With rev-vdW-DF2, we obtain for RhCl(PF3)2* on NH-precovered Rh(211), 7.9 NH nm⁻² (simulation cell of 1.78 nm² in the surface plane) (remark: an adsorbed state may be short-lived; it may split as it lands) a d_min(Rh_ads-Rh_surf) of 2.76 Å, an intra-adsorbate Rh–Cl bond length of 2.48 Å, an intra-adsorbate Rh–P bond length of 2.20 Å and a longest fluorine-phosphorus bond length in the adsorbate of 1.60 Å.